Formula & Space group & System & Functional & Remark & Result & measured \\
\hline
Ni3PdGe4 & Pm, #6 & - & PBE & - & volume 15 Å³ per atom & - \\
Nb2Hf & Fd-3m, #227 & - & SevenNet-l3i5 (machine-learned potential) & without LO-TO splitting & highest zone-center phonon frequency 282 cm⁻¹ & - \\
W2Ge3C5 & I-4m2, #119 & - & PBEsol & - & volume 12 Å³ per atom & - \\
SnGe3Si2N8 & Pm, #6 & ε = -1.5% along [100], all other strain components zero & PBEsol & - & computed band gap 2.2 eV & - \\
L12 LaPb3 & Pm-3m & - & PBE & - & lattice constant a 4.978 Å; density 10.24 g/cm³; mean distance to the nearest neighbour 3.520 Å & a = 4.903 Å (ordered Cu3Au type) \\
ZnSO4 & F-43m, #216 & - & PBE+D3(BJ) & doubtful & hole mass (harmonic mean over directions) 5.585 m_e & - \\
SnSe2 & - & sheet & PBE & - & ionization potential 6.0 eV & - \\
wurtzite MgTe & P63mc, #186 & +1.6% uniaxial deformation along [0001] & HSE06@PBE & - & computed band gap 3.1 eV & unstrained MgTe (β, wurtzite, P63mc): band gap = 3.49 eV (direct) \\
AlScO3 & R3c, #161 & - & MACE-MPA-0 (machine-learned potential) & - & shear modulus (Hill average) 102.8 GPa; Young's modulus (Hill average) 259.0 GPa; elastic constant C11 367.6 GPa; elastic constant C12 159.9 GPa; elastic constant C13 91.52 GPa; elastic constant C33 249.1 GPa & AlScO3 (perovskite, Pnma): shear modulus = 140 GPa (isotropic aggregate value) \\
Ge & P43212, #96 & +1.2% uniaxial deformation along [110] & CHGNet 0.3.0 (machine-learned potential) & doubtful: it relaxed to a cell whose proportions differ from the given one's by over 8%; without LO-TO splitting & highest zone-center phonon frequency 166 cm⁻¹ & unstrained Ge (diamond type, Fd-3m): highest zone-centre phonon = 301 cm⁻¹ (Raman scattering) \\
Ge5C3 & P-43m, #215 & at the lattice parameters of Si5C3 & PBE & - & mean distance to the nearest neighbour 1.998 Å; mean distance from the Ge site to its 4 nearest neighbours 2.058 Å & - \\
tetragonal BiOCl & - & - & PBE+D3(BJ) & - & static dielectric constant 40 & - \\
Fe4InAgO8 & F-43m, #216 & - & rSCAN & not the ground state; doubtful & net magnetic moment 1.4 μB per atom & - \\
Zr2LaNaO6 & P4/mmm, #123 & - & PBEsol & - & shear modulus (Hill average) 77.58 GPa; Young's modulus (Hill average) 201.7 GPa; elastic constant C11 311.9 GPa; elastic constant C12 65.53 GPa; elastic constant C13 105.7 GPa & - \\
VCuSiO4 & Cmcm, #63 & - & PBE+U & - & lattice constant a 5.529 Å; lattice constant b 8.528 Å; lattice constant c 6.288 Å & - \\
SnHf4O10 & C2/m, #12 & - & PBEsol & - & mean distance from the Sn site to its 8 nearest neighbours 2.189 Å & - \\